Calculated properties

## uncovered (110) face of tantalum, surface Ta atom (bonded to 10 Ta, and to 2 C and O of the adsorbate; level with the adsorbate-free surface's top heavy atom) beside the adsorbed product of the step Mo(CO)6 → Mo(CO)5* + CO*, θ = 0.81 nm⁻²
PBEsol ΔSCF on r2SCAN+rVV10 geometries results
remark: its lab check passed, but had no case like this; the product may have lower forms
BE(Ta 4f7/2) relative to the Fermi edge with single-line experimental calibration: 22.06 eV
Ta 4f7/2 core-level shift with respect to the substrate line: 0.49 eV